Simulation summary

With r2SCAN+D3(BJ), we obtain for a tantalum-for-zirconium substitution (Ta_Zr) in 1T-zirconium ditelluride [P-3m1, trigonal] (1 of 9 replaced) an electronic density of states near the Fermi level (within about 0.4 eV) of 0.326 states/eV per atom. With r2SCAN+D3(BJ), we obtain for Hf2Ta2SSe7 [P3m1] an electronic density of states near the Fermi level (within about 0.4 eV) of 0.344 states/eV per atom.